- GeBi₂Sb₂Te₇ (space group P3̄m1), +1% isotropic strain within the (0001) plane: rev-vdW-DF2 cell parameter a 4.391 Å, cell length c 23.50 Å, ρ_calc 6.888 g/cm3, mean nearest-neighbour (NN) spacing 3.070 Å, minimum first-shell coordination distance d_min of Sb 3.042 Å, first-shell Sb bond distance (max.) 3.210 Å
- InAlO3 (space group R-3c): PBE+D3(BJ) orientationally averaged effective hole mass (harmonic average) 1.760 mₑ
- SiC (space group P3m1): GFN1-xTB (tight binding) (remark: doubtful: it relaxed to a cell whose proportions differ from the given one's by over 8%) average DOS within approximately ±0.4 eV of the Fermi level 0.164 states/eV per atom
- zinc-blende SnGe, 4 GPa: GFN1-xTB (tight binding) (remark: without LO-TO splitting) highest Γ-point phonon frequency 251 cm⁻¹